Simulation summary

Calculations on MnPt₉Ga₂ [P4/mmm, no. 123] with r2SCAN yield a Mn spin moment magnitude (with SOC) of 4.07 μB and a total spin magnetization with SOC of 4.52 μB per formula unit. With r2SCAN, we obtain for Sc5InAl4 [P4/mmm] an electric field gradient Vzz at In of -1.39 ×10²¹ V/m², an EFG asymmetry parameter η at the In site of 0.00, an absolute value of eQV_zz/h at the indium nucleus of 25.9 MHz and a highest-frequency In NQR line of 4.32 MHz. Calculations on Y₃Ni₂Ir₇ [R3̄m, no. 166] with r2SCAN yield a mean Bader atomic volume of yttrium of 14.0 Å^3, a mean Bader atomic volume of nickel of 11.7 Å^3 and a mean Bader atomic volume of iridium of 19.3 Å^3. Calculations on BaLuCuTe₂Se [Cmcm, no. 63] with r²SCAN+rVV10 yield an effective hole mass parallel to a of 0.27 m0, a hole effective mass along b of 0.73 m0 and a hole effective mass along c of 1.2 m0. With r2SCAN, we obtain for Fr₂RaNb₂O₇ [C2/m, no. 12] a distance between the nearest niobium and oxygen atoms of 1.83 Å, a distance between the nearest radium and oxygen atoms of 2.89 Å and a distance between the nearest francium and oxygen atoms of 2.95 Å. With r2SCAN, we obtain for Sr₂RhZn₃Ga₄ [P4̄m2, no. 115] a free-carrier plasma frequency of 4.97 eV, a vF,rms of 6.56 ×10⁵ m/s, a figure of merit ρ0λ of 14.6 ×10⁻¹⁶ Ω m², an ωp,min of 3.12 eV, a maximum plasma energy ħω_p of 5.67 eV and a best-axis ρλ of 11.2 ×10⁻¹⁶ Ω m². Calculations on Ca₅InGa₂ [I4/mcm, no. 140] with r2SCAN yield an electric field gradient Vzz at In of 1.80 ×10²¹ V/m², an EFG asymmetry parameter η at the In site of 0.00, an absolute value of eQV_zz/h at the indium nucleus of 33.6 MHz, a highest-frequency In NQR line of 5.61 MHz, an electric field gradient Vzz at Ga of -7.11 ×10²¹ V/m² and an EFG asymmetry parameter η at the Ga site of 0.27. With r2SCAN, we obtain for La₄In₃Sn [I4/mmm, no. 139] a ΔHf of -0.67 eV/atom. With r2SCAN, we obtain for Zr₆RuAs₂ [P6̄2m, no. 189] a CIELAB lightness L* of 78, a CIELAB a* of 1, a CIELAB b* (+ yellow, − blue) of 3 and a C*ab of 3. Calculations on HfZr₄N [C2/c, no. 15] with r2SCAN yield a second-order elastic constant C11 of 202 GPa, a second-order elastic constant C12 of 83.7 GPa, a second-order elastic constant C13 of 65.5 GPa, a second-order elastic constant C22 of 199 GPa, a second-order elastic constant C23 of 96.6 GPa and a second-order elastic constant C33 of 198 GPa. With r2SCAN, we obtain for Ra2GdNbO6 [Fm-3m] a Gd spin moment magnitude (with SOC) of 6.81 μB and a total spin magnetization with SOC of 6.97 μB per formula unit. Calculations on Sc₂In₃NpSe₆ [C2/m, no. 12] with r²SCAN+rVV10 yield a mean Bader atomic volume of scandium of 11.1 Å^3, a mean Bader atomic volume of indium of 27.7 Å^3, a mean Bader atomic volume of neptunium of 21.6 Å^3 and a mean Bader atomic volume of selenium of 31.8 Å^3. Calculations on KScSn2Cl8 [P-1] with r²SCAN+rVV10 yield a mean Bader atomic volume of potassium of 21.5 Å^3, a mean Bader atomic volume of scandium of 9.6 Å^3, a mean Bader atomic volume of tin of 23.7 Å^3 and a mean Bader atomic volume of chlorine of 30.5 Å^3. With r2SCAN, we obtain for ScMg2Rh5P2 [P4/mbm] a Sc 3d electron count per atom (filled states) of 1.8, a centroid of the occupied Sc 3d PDOS (EF = 0) of -2.57 eV, a Rh 4d electron count per atom (filled states) of 8.4, a centroid of the occupied Rh 4d PDOS (EF = 0) of -3.14 eV, a P 3p electron count per atom (filled states) of 3.5 and a centroid of the occupied P 3p PDOS (EF = 0) of -6.04 eV. Calculations on Sc₃PdGa₃ [C2/m, no. 12] with r2SCAN yield a distance between the nearest palladium and gallium atoms of 2.46 Å, a shortest Ga–Ga bond length of 2.52 Å and a distance between the nearest scandium and gallium atoms of 2.86 Å. With r2SCAN, we obtain for Ba₃Ag₄Ge₄ [Immm, no. 71] a ΔHf of -0.42 eV/atom. Calculations on Ca4Al5 [P63/mmc] with r2SCAN yield an ε2^inter(3 eV) of 11 and an ε2^inter(5 eV) of 5.0. Calculations on Ag2Br2Cl [C2/c] with r²SCAN+rVV10 yield a V/N of 24.3 Å³/atom. With r2SCAN, we obtain for Y₃Zn₃Ge₂ [Cmcm, no. 63] an Y 4d electron count per atom (filled states) of 2.3, a centroid of the occupied Y 4d PDOS (EF = 0) of -2.01 eV, a Zn 3d electron count per atom (filled states) of 9.9, a centroid of the occupied Zn 3d PDOS (EF = 0) of -7.44 eV, a Ge 4s electron count per atom (filled states) of 1.5 and a centroid of the occupied Ge 4s PDOS (EF = 0) of -8.91 eV. With r2SCAN, we obtain for Zr₁₂In₃Ga [P4/mmm, no. 123] an average Bader charge of Zr of 0.50 e, an average Bader charge of In of -1.49 e and an average Bader charge of Ga of -1.55 e. With r2SCAN, we obtain for Ba₃Pt₇B₂ [R3̄m, no. 166] an ε2^inter(0.5 eV) of 45, an ε2^inter(0.75 eV) of 40, an ε2^inter(1 eV) of 51, an ε2^inter(1.25 eV) of 29, an ε2^inter(1.5 eV) of 19 and an ε2^inter(2 eV) of 15. Calculations on Ba₂PrPaO₆ [P2₁/c, no. 14] with r2SCAN (remark: 4f levels left out) yield a convex hull distance ΔE_hull of 0.0 meV/atom and a density of 6.96 g/cc. With r²SCAN+U, we obtain for TlSn2VF8 [P-1] an electron density-of-states effective mass of 6.9 m0, a conduction band effective density of states Nc at 300 K of 4.5e+20 per cm³, a ΔE to next CB (same spin) of 0.56 eV, a ΔE from CBM to opposite-spin CBM of 0.73 eV, a hole effective mass mh* of 5.6 m0 and a hole density-of-states effective mass of 3.9 m0. Calculations on Mg₂NbN₃ [Cmc2₁, no. 36] with r2SCAN yield a mean Bader atomic volume of magnesium of 5.3 Å^3, a mean Bader atomic volume of niobium of 11.6 Å^3 and a mean Bader atomic volume of nitrogen of 18.9 Å^3.